Computed values

Calculations on ordered In0.5Ga0.5Sb2 [Cmc2_1, orthorhombic] with r2SCAN+rVV10 yield a magnetic moment per atom of 0.00 μB per atom. With OFR2, we obtain for Mn3Si [Pm-3n, cubic] a magnetic moment per atom of 0.00 μB per atom. With r2SCAN+rVV10, we obtain for CuGaGeP3 [P2, monoclinic] a magnetic moment per atom of 0.00 μB per atom. With r2SCAN+U, we obtain for MgTi3O4 [R3] (remark: the magnetic order is undecided) a magnetic moment per atom of 0.01 μB per atom.